Computed values

According to r2SCAN on HSE06 geometries, Ta_{Hf}–Y_{Zr} in HfZrO₄ (hafnium zirconate) (Pc) (polar orthorhombic phase, Hf and Zr in alternate (001) planes, charge -1, spin 1/2, about C1 symmetry, nucleus: Zr with 7 O at 2.05 to 2.25 Å, 3.46 Å from the atom with the most spin) (remark: not checked against measurements; the sign means little, as η is near 1) has a CQ(⁹¹Zr) of -14.9 MHz.

According to ωB97M-V/C-PCM//B3LYP-D4, the aqueous cleavage of the Si-H bond of Si(OSiH3)(SiH3)2-H (a cluster model of silicon's native oxide) by F⁻ with NH4⁺ (associative mechanism, 3 additional explicit waters, preformed etchant complex at 1 mol/L) (remark: this method missed its lab check; the change with temperature is unreliable) has a log10 of the reaction rate per bond in 1/s from the Eyring equation at 80 °C with the preassociated etchant complex at 1 M of 0.1.

According to r2SCAN+rVV10, the reaction H2S(g) → SH* + H* (dissociative adsorption; SH goes to the Ga atom and H to the As atom) at the two atoms of one dimer (bare Ga and bare As) on c(4×4)α reconstruction of clean GaAs(001) (dimer at the centre of its block, simulation cell of 1.28 nm²) has a zero-point energy correction to the activation energy from the adsorbed state of -0.10 eV, a zero-point energy correction to the transition-state energy relative to the separated reactants of -0.02 eV, a ZPE correction to the adsorption energy of the unreacted adsorbed state of 0.08 eV and a ΔZPE of reaction (separated reactants → product) of 0.04 eV.

According to r2SCAN+rVV10, an isolated Mn atom on a WS₂ monolayer under 1.5% in-plane biaxial tensile strain (remark: this method missed its lab check on barriers; may depend on the cell and k-mesh; functionals disagree on its spin) has an Ed (hopping, easiest direction) of 0.198 eV.

According to r2SCAN on r2SCAN+rVV10 geometries, a surface Zr atom (bonded to 7 O, and to N of the adsorbate; 1.4 Å below the adsorbate-free surface's top heavy atom) beside the adsorbed product of the step O-H* + Ta(NMe2)5 → O-Ta(NMe2)4* + HNMe2 on surface-hydroxylated m-ZrO₂(001) (7.5 OH_br/nm²) (surface coverage 0.93 nm⁻²) (remark: the product may have lower forms) has a net Bader charge of the zirconium atom in the ground state of 2.65 e and a Bader atomic charge q(Zr) in the core-hole final state, hole charge counted of 2.66 e.

At the binary-encounter-Bethe (BEB) theory on G0W0 levels//ωB97X-D3(BJ) level, gaseous GaMe2(NH2) (name: amidodimethylgallium) (remark: this method missed its lab check) shows a σ_max (total electron-impact ionization) of 12.5 Å².

At the DD-PBE0 on HSE06 geometries level, the point defect Pd_{Al} in AlN (aluminium nitride) (charge +2, spin 1/2, about Cs symmetry, nucleus: N with 3 Al at 1.94 to 1.96 Å and 1 Pd at 1.96 Å, 1.96 Å from the atom with the most spin) shows an isotropic ¹⁴N hfcc of 1.18 MHz, a ¹⁴N anisotropic hyperfine constant b (A∥ = a + 2b) of 3.37 MHz, a quadrupolar coupling constant CQ for nitrogen-14 of 6.11 MHz and a spin-up minus spin-down electron count in the atom's Voronoi cell of 0.043 electrons.

According to r²SCAN, B substituting for Si at the vacancy-type Frank partial dislocation in cubic Si (elemental silicon) (Fd3̄m) (Burgers vector 1/3⟨111⟩, line along ⟨110⟩, fault plane (111), core structure: 5/7 ring, with every atom fourfold, one defect per 15.4 Å of line) (remark: this method missed its lab check) has an Eb to the dislocation (Eb > 0 attractive), EF − E_VBM = 0.15 eV of 0.74 eV and an Eb to the dislocation (Eb > 0 attractive), EF − E_VBM = 0.54 eV of 0.74 eV.

At the PBEsol ΔSCF on r2SCAN+rVV10 geometries level, a C atom (bonded to O and 2 C; one of 2 alike) of intact adsorbed acetylacetone (enol) on HfO₂(1̄11) (monoclinic, hydroxylated, 2.3 terminal OH + 2.3 bridging OH + 2.3 H₂O per nm²) (surface coverage 0.76 nm⁻²) (remark: its lab check passed, but had no case like this; at best metastable, as a reacted form is lower; less sure, as electrons probably drifted into a level that the hole pulls down) shows a BE(C 1s) relative to E_vac of the surface prior to adsorption (single-line experimental calibration) of 292.68 eV.

At the PBEsol on HSE06 geometries level, Li_{Zn}–Mg_{Zn} in monoclinic InGaZnO₄ (indium gallium zinc oxide) (P2/m) (Ga and Zn ordered in rows, charge +1, spin 1, about Cs symmetry, nucleus: Ga with 5 O at 1.87 to 2.12 Å, 1.92 Å from the atom with the most spin, mean of 2 alike) shows a nuclear quadrupole coupling constant (NQCC) of gallium-69 of 6.08 MHz and a spin-up minus spin-down electron count in the atom's Voronoi cell of -0.007 electrons.

According to r2SCAN+rVV10, rock-salt MgO with 2 Sc for Mg and 2 Li for Mg in 16 formula units (lowest arrangement found, stress-free, space group C2/m, pseudocubic axes a ≤ b ≤ c) (remark: this method missed its lab check) has an ω_soft (E ∥ a) of 361 cm^-1, a wavenumber of the soft transverse optical phonon polarised along b of 383 cm^-1, a polar soft-mode frequency ωSM along c of 383 cm^-1, a fraction of the a-axis ionic permittivity due to the soft mode of 0.11, a fraction of the b-axis ionic permittivity due to the soft mode of 0.20 and a soft-mode dielectric strength normalised to the sum over all polar phonons (E ∥ c) of 0.20.

According to r2SCAN + T-matrix and Boltzmann transport, the point defect Bᵢ in rutile germanium oxide (P4₂/mnm) (charge state +3, free-carrier scattering neglected, defect concentration 1 × 10²⁰ cm⁻³, directionally averaged) (remark: this method missed its lab check on dopants that give free carriers; the defect's scattering is probably a little low) has a lattice thermal conductivity at 300 K with defect scattering from force-constant changes only (defect mass neglected) of 37.2 W/(m K).

According to r2SCAN+rVV10, the etch step *Ga + *OH + HF(g) + HF(g) → *Ga-F + HF(g) + H2O(g) (HF turning OH into H2O, with a second HF as the proton's relay) on hydroxylated β-Ga₂O₃(010) with 5.8 terminal and 5.8 bridging OH per nm² (computational cell spanning 1.37 nm² in the surface plane) (remark: not checked against measurements; a better way to the gas may need less) has a combined desorption energy of the two volatile products of 2.18 eV.

At the r2SCAN+rVV10 level, the etch step (*O)2Si(OH)2 + H2O(g) + H2O(g) → (*O)Si(OH)3 + *OH + H2O(g) (H2O breaking the Si-O back bond, with a second H2O as the proton's relay; once the site has reacted with 1 H2O) on α-quartz SiO₂(101̄0) surface with 7.6 vicinal Si-OH groups per nm² (computational cell spanning 1.31 nm² in the surface plane) shows a ZPE correction to the activation energy from the adsorbed state of -0.04 eV, a ZPE correction to the transition-state energy relative to the separated reactants of 0.19 eV, an E_coads(with ZPE) − E_coads(without ZPE) for both molecules before reaction of 0.23 eV and a vibrational zero-point energy of the separated products relative to that of the separated reactants of 0.07 eV.

At the r²SCAN level, an O atom (bonded to 3 Ga; 3.21 Å from the defect) at an O vacancy holding two H (charge +2; as one H on metal and a hydroxyl; the missing O was bonded to 2 In and 1 Ga; nearest metals Ga at 1.9 Å, In at 2.7 Å, Ga at 3.0 Å, Ga at 3.2 Å and In at 3.4 Å) in indium gallium oxide (amorphous, 1 In per 2 Ga) (remark: not checked against measurements; a learned potential made the glass; without the cell's charged background, about 0.2 eV higher per unit of positive charge; with the core hole its sign may differ) shows an initial-state O 1s core-level binding energy shift relative to the O average in the defect-free film of 0.01 eV and an initial-state O 1s core-level binding energy shift relative to the same atom in the defect-free structure of 0.19 eV.

According to rev-vdW-DF2, Ni(CH2CHCH2) adsorbed on Al-terminated NiAl(100) has a nearest surface Al distance from adsorbate Ni of 2.32 angstrom, a minimum Ni(ads)-Ni(surf) bond distance of 2.60 angstrom, a nearest surface Al distance from adsorbate C of 2.33 angstrom, a longest intra-adsorbate Ni-C bond length of 2.15 angstrom, a longest intra-adsorbate C-H bond length of 1.11 angstrom and a d(C–C) in the adsorbate of 1.45 angstrom.

At the HSE06 on r2SCAN geometries level, a Zn atom (bonded to 4 O; 2.88 Å from the defect) at interstitial H (charge +1; as a hydroxyl; nearest metals Zn at 2.4 Å, Zn at 2.5 Å, Zn at 2.5 Å, Zn at 2.6 Å and Zn at 2.6 Å) in gallium zinc oxide (amorphous, 1 Ga per 5 Zn) (remark: such values missed their lab check; a learned potential made the glass) shows a ⁶⁷Zn quadrupolar coupling constant C_Q of 15.3 MHz.

At the optB88-vdW//rev-vdW-DF2 level, HCOOH* → COOH* + H* on acac-precovered Ir(111) (3.1 acac/nm²) (1.61 nm² cell, acac: acetylacetonate) (remark: the same calculation in rev-vdW-DF2 missed its lab check on clean surfaces' barriers; the layer rearranges into a lower form than its reference; the layer has a lower arrangement that the search missed; counts from the reactant's rearranged layer; the top may be too high, as its layer is in a higher form than the reactant's; the search may have missed a lower arrangement of the layer) shows an activation energy (Ea) relative to the adsorbed reactant state of 0.92 eV.

According to harmonic transition-state theory on RPBE//rev-vdW-DF2, H₂O_ads + O_ads → 2 OH_ads on the (100) surface of rhodium (remark: a lower minimum than the products' lies just after the saddle; the saddle is mainly another motion than the bond's breaking) has a common logarithm of the rate constant of the back reaction in s⁻¹ per site, at 300 °C and unit coverages of 10.1.

At the PBE0-D3(BJ)//ωB97X-D3(BJ) level, the gas-phase dissociative ionization e⁻ + CrO2(NEtMe)2 → CrO2(NEtMe) + NEtMe⁺ (rearranged) + 2 e⁻ (remark: not checked against measurements; the double hybrid and the other functionals disagree) shows a thermochemical onset at 0 K of 7.50 eV.

According to DD-PBE0 + transition-state theory with r2SCAN prefactors, an O vacancy holding two H in amorphous In-Ga-Zn oxide (In:Ga:Zn = 10:1:1) (mean across sites) (remark: a learned potential made the glass; not checked against measurements; in r2SCAN it would probably ionise first at some sites; a larger cell would probably lower r2SCAN's barrier at most sites) has a lg of the lowest-barrier 2 metal–H → metal–H + hydroxyl rate in s⁻¹, 0 charge state, 100 °C of -5.0 and a lg of the lowest-barrier 2 metal–H → metal–H + hydroxyl rate in s⁻¹, 0 charge state, 250 °C of 0.2.

At the LAK on r2SCAN geometries level, an O atom (bonded to 3 Ga; 3.64 Å from the defect) at interstitial H (charge +1; as a hydroxyl; nearest metals Zn at 2.3 Å, Ga at 2.4 Å, Zn at 2.5 Å, Ga at 2.7 Å and Ga at 3.2 Å) in gallium zinc oxide (amorphous, 2 Ga per 1 Zn) (remark: such values missed their lab check; a learned potential made the glass; includes a lasting rearrangement of the glass) shows a ¹⁷O quadrupolar coupling constant C_Q of 4.88 MHz.

At the HSE06 on r2SCAN geometries level, the recoil ejection of Mg from the surface of MgO(100) with 2 F substituted for each O at 2.8 per nm², from the bare surface (outward normal impulse on an outermost magnesium atom bound to the surface via 4 fluorine neighbors, 1.41 nm² simulation cell at 0 K) (remark: not checked against measurements) shows an unrelaxed binding energy of Mg (cost of removal as a neutral atom, all atoms fixed) of 14.46 eV.

According to TASK on r2SCAN geometries, InP (F-43m) with Y replacing 1.56% of the In atoms (3.1×10²⁰ cm⁻³) (periodic dopant array, charge state q = 0, cell fixed to the undoped r2SCAN+rVV10 lattice, no SOC) (remark: not checked against measurements) has a centre of the Y d level in the conduction band measured from the top of the valence band of 3.02 eV, a lower edge of the Y d level in the conduction band relative to the VBM of 2.78 eV, an E_max(Y d level in CB) − Ev of 3.08 eV, a filling fraction of the Y d band within the conduction band of 0.0 % and an Y-projected weight of the Y d resonance in the conduction band of 38 %.

According to optB88-vdW//rev-vdW-DF2, the reaction Pt(Cp)* + H* → Pt* + CpH* on Pt(111) (remark: the same calculation in rev-vdW-DF2 missed its lab check; the saddle is only one stage's, and another may be higher; DFT didn't follow the whole path) has a reaction barrier referenced to the separately adsorbed reactants of 1.01 eV.

At the r2SCAN-D4//ωB97X-D3(BJ) level, the gas-phase ligand exchange SiBr3CH3 + Al(CH3)3 → SiBr2(CH3)2 + Al(CH3)2Br (remark: not checked against measurements) shows a H(products) − H(reactants) at 298 K of -96.9 kJ/mol.

According to r2SCAN with a full core hole, an O atom (neighbours Ga at 1.92 Å (which has 4 O), Ga at 1.97 Å (4 O), In at 2.18 Å (5 O); 2.51 Å from the defect) at an O vacancy (charge +2; the missing O was bonded to 1 In and 2 Ga; nearest metals Ga at 2.3 Å, In at 2.3 Å, Ga at 2.8 Å, Ga at 3.2 Å and Ga at 3.2 Å) in amorphous In-Ga-Zn oxide (In:Ga:Zn = 1:3:2) (1 eV broadening, energy scale calibrated to ZnO's measured peak) (remark: such values missed their lab check; a learned potential made the glass) has an E_peak (O K-edge XAS, peak 5 of 5) of 542.4 eV.

According to HSE06-D3(BJ)//r2SCAN+rVV10, a neutral N atom on Sb's site in clean GaSb(110) (1.58 nm² cell) (remark: r2SCAN+rVV10 missed its lab check) has a total-energy difference E_surface layer − E_6th layer of -0.92 eV, a segregation energy from the 6th to the 2nd atomic layer, negative if favorable of -0.66 eV, an E_seg(6→3), negative = favourable of -0.01 eV and an E_seg(6→4), negative = favourable of -0.10 eV.

At the LAK on r2SCAN geometries level, an O atom (bonded to 2 In and 1 Ga; 3.01 Å from the defect) at an O vacancy holding one H (charge +1; as H on metal; the missing O was bonded to 3 Ga; nearest metals Ga at 1.7 Å, Ga at 2.0 Å, Ga at 2.3 Å, Ga at 3.3 Å and In at 3.5 Å) in indium gallium oxide (amorphous, 1 In per 1 Ga) (remark: such values missed their lab check; a learned potential made the glass) shows a ¹⁷O quadrupolar coupling constant C_Q of 4.05 MHz.

According to optB88-vdW//rev-vdW-DF2, *MoO₂I₂ → *MoO₂I + *I on NH*-precovered Mo(321), 12.6 NH* nm⁻² (1.11 nm² of surface per periodic cell) (remark: the same calculation in rev-vdW-DF2 missed its lab check on clean surfaces' barriers) has an energy of the activated complex relative to the reactant in the gas phase of -3.72 eV and a transition-state energy relative to that on the clean surface, both referenced to the gas phase of 2.97 eV.

According to r²SCAN, a freestanding (110) thin film (t = 0.95 nm) of cubic AlSc (Pm3̄m) (conduction along [001] at 300 K, 4 atomic planes thick) (remark: not checked against measurements) has a width-normalized ballistic conductance at ΔEF = -0.2 eV of 3.61 G₀/nm, a width-normalized ballistic conductance at ΔEF = -0.1 eV of 4.71 G₀/nm, a width-normalized ballistic conductance at ΔEF = +0.1 eV of 5.62 G₀/nm and a width-normalized ballistic conductance at ΔEF = +0.2 eV of 5.67 G₀/nm.

According to PBEsol on HSE06 geometries, the point defect Niᵢ in corundum (aluminium oxide) (charge +2, spin 1, about S6 symmetry, nucleus: Ni with 6 O at 1.97 Å and 2 Al at 2.24 Å, part of the defect and with the most spin) (remark: transition-metal guests' couplings missed their lab check; the orbital term is left out, and may be large) has a b(⁶¹Ni) (A∥ = a_iso + 2b) of 4.97 MHz.